First-principles data

1. TiGeO4 in F-43m, no. 216: MS2 (remark: doubtful: it includes the strain energy of another functional's geometry) ΔEf -2.33 eV/atom
2. LaLi2 in P6/mmm, no. 191: DFT (PBE) near-Fermi-level density of states (DOS, window half-width ≈ 0.2 eV) 1.044 states/eV per atom, mean Fermi velocity ⟨vF⟩ 3.543 10⁵ m/s, Voigt–Reuss–Hill shear modulus 11.50 GPa, Young's modulus E in the Hill approximation 29.09 GPa, elastic constant C11 34.47 GPa, elastic constant C12 15.02 GPa
3. AgCd2AlTe4 in P1, no. 1: MACE-MPA-0 (machine-learned potential) ΔEf -0.40 eV/atom
4. InGaZnO4 in R3m, +1.5% biaxial strain in the (0001) plane: PET-OMAD-S (machine-learned potential) E_strain 4.074 meV atom⁻¹, average of the two in-plane principal stresses (tension taken as positive) 3.658 GPa
5. MnCu4Ni3O8 in R-3m, no. 166: r2SCAN meta-GGA highest spin moment of any atom 4.080 Bohr magnetons
6. Fe2Pt3Ni3 in P4mm, no. 99, under uniaxial strain of +2% in the [001] direction, other dimensions fixed: DFT (PBEsol) magnetic moment 1.17 μ_B/atom
7. LiHNb2O6 in R3, no. 146, at 1.5 gigapascals: WC atomic volume 9.6 A^3/atom
8. ordered TaSi0.75Ge0.25 in Pmmm, no. 47: PET-OMAD-S (machine-learned potential) (remark: without LO-TO splitting) highest phonon wavenumber at q = 0 (without LO–TO splitting) 401 1/cm
9. Pt4PdNi3Si8 in Pm, -2.4% biaxial strain in the (001) plane: DFT (PBE) near-Fermi-level density of states (DOS, window half-width ≈ 0.4 eV) 0.277 states/eV per atom
10. Sn5S2Se2Te in Imm2, no. 44, -1.5% isotropic strain within the (010) plane: PET-OMat-S (machine-learned potential) atomic volume 27.2 A^3/atom
11. Nb2WMoS8 in Pmm2: DFT-LDA near-Fermi-level density of states (DOS, window half-width ≈ 0.4 eV) 0.378 states/eV per atom
12. B2NAs in Cmm2, no. 35, keeping the B2NP lattice: DFT-LDA near-Fermi-level density of states (DOS, window half-width ≈ 0.2 eV) 0.037 states/eV per atom
13. AlBN2 in Pmm2: r2SCAN+D3(BJ) atomic volume 11.6 A^3/atom
14. InAlPSb in Pmm2, no. 25, under uniaxial strain of +0.75% in the [100] direction: DFT (PBEsol) E_strain 0.392 meV atom⁻¹, stress along the uniaxial loading direction (positive for tension) 0.618 GPa
15. ordered Sn0.5Si0.5C in P3m1, no. 156, under uniaxial strain of -1% in the [0001] direction: r2SCAN meta-GGA calculated energy band gap 1.05 eV
16. TiNb4VN6 in Pmm2, at 4 GPa: r2SCAN meta-GGA distance from V to its farthest first-shell neighbor 2.179 Å, volumetric strain -1.242 %